First-principles data

HSE06 on r2SCAN geometries gives a Zn atom (bonded to 4 O; 3.78 Å from the defect) at an O vacancy (charge +2; the missing O was bonded to 2 In and 1 Ga; nearest metals Ga at 1.8 Å, In at 2.4 Å, In at 2.6 Å, Zn at 3.2 Å and In at 3.5 Å) in amorphous In-Ga-Zn oxide (In:Ga:Zn = 5:1:6) (remark: such values missed their lab check; a learned potential made the glass) a ⁶⁷Zn NQCC (C_Q) of -19.8 MHz.
LAK on r2SCAN geometries predicts that an O atom (bonded to 3 In and 1 Ga; 3.02 Å from the defect) at an O vacancy holding one H (charge +1; as H on metal; the missing O was bonded to 3 In and 1 Zn; nearest metals In at 2.1 Å, In at 2.2 Å, Zn at 2.6 Å, In at 2.7 Å and Zn at 2.9 Å) in amorphous In-Ga-Zn oxide (In:Ga:Zn = 3:1:1) (remark: such values missed their lab check; a learned potential made the glass; the sign means little, as η is near 1) has a NQCC C_Q for ¹⁷O of 1.04 MHz.